Calculated properties

Ho2ZnS4 (Pnma), Ca on Ho's site by r2SCAN, against HSE06's band edges (remark: 4f levels left out) => position of the defect's donor level below E_CBM 2.88 eV, deepest defect level measured from the nearest band edge 0.45 eV, dopant acceptor ionization energy EA − EV 0.45 eV
monoclinic Ag4Cu8P3S16W (No. 8) by DFT-r2SCAN (remark: the magnetic order is undecided) => highest magnetic moment on any atom 0.46 Bohr magnetons, spontaneous magnetization 0.02 T, energy change from FM to the most stable non-FM ordering -3 meV per magnetic atom
hexagonal Ge6Mn6Sm (No. 191) by DFT-r2SCAN => formation energy per atom -0.27 eV atom⁻¹
orthorhombic ordered PbZr0.4Ti0.6O3 (No. 25) by DFT-r2SCAN => self-trapped electron level depth 0.76 eV, electron self-trapping energy 0.25 eV, electron self-trapping energy at a metal or metalloid site 0.25 eV
rhombohedral AlRh4Si3(10-11) (No. 146) by the study of adsorption in HSE06+D4 (starting from r2SCAN's structures) (remark: on one of two sides that nearly tie) => energy of adsorption of sulfur from D4-corrected HSE06 -1.34 eV, hydrogen adsorption energy minus sulfur adsorption energy using HSE06 with the D4 dispersion correction 1.14 eV
orthorhombic AgLa2N(011) (No. 63) by DFT-r2SCAN => work function 2.82 eV
monoclinic NbPb7Sn8Te16 (No. 8) by r2SCAN+rVV10 (remark: the magnetic order is undecided) => highest magnetic moment on any atom 2.04 Bohr magnetons, spontaneous magnetization 0.03 T, absolute spin polarisation at the Fermi level 42 %, energy change from FM to the most stable non-FM ordering 2 meV per magnetic atom
tetragonal AlSc2Si2(310) (No. 127) by DFT-r2SCAN => work function 3.90 eV
tetragonal CoFe4 (No. 87) by DFT-r2SCAN => mass per unit volume 8.12 g/cm^3, ΔE vs. competing phases -1 meV atom⁻¹, cohesive energy (E_coh) 4.78 eV atom⁻¹, total DOS at the Fermi energy 0.46 per eV per atom
tetragonal Mn2Si2Th(103) (No. 139) by DFT-r2SCAN => E_surf 1.43 J m-2
Ba2MgZr3O9 (P4/mmm) by r2SCAN+rVV10 => electron DOS mass 0.95 m_0, hole DOS mass 7.74 m_0, minimum CB to CB+1 separation ΔE_min around the CBM 0.52 eV, smallest principal value of the conduction-band effective mass tensor 0.73 m_0, maximum directional electron effective mass 2.67 m_0, absolute CBM offset between spin channels 0.00 eV
cubic GaNSc3 (No. 221) by r2SCAN+rVV10 => shear modulus G 97 GPa, modulus of elasticity in tension 230 GPa
rhombohedral ordered Sn0.9375Si0.0625S2(01-12) (No. 166) by DFT-r2SCAN => E_surf 0.44 J m-2
tetragonal BeO2Zn (No. 122) by DFT-HSE06 => magnetic moment per atom 0.00 μ_B/atom
orthorhombic GaLa4Pt3 (No. 25) by DFT-r2SCAN => magnetic moment per atom 0.00 μ_B/atom
rhombohedral Ba2O6SrTe (No. 148) by r2SCAN+rVV10 => mass per unit volume 6.19 g/cm^3, ΔE vs. competing phases -45 meV atom⁻¹, cohesive energy (E_coh) 5.24 eV atom⁻¹